DFT results

substitutional H on an O site (H_O) in low-density amorphous InGaZnO$_4$ (5.24 g/cm³) by r2SCAN meta-GGA (remark: a learned potential made the glass; not checked against measurements) → standard deviation across sites of the minimum activation energy for a single hop of H from a metal to a hydroxyl, in the +1 charge state 0.27 eV, standard deviation of the easiest single hop's barrier height over sites, for H hopping from metal to metal in charge state +1 0.68 eV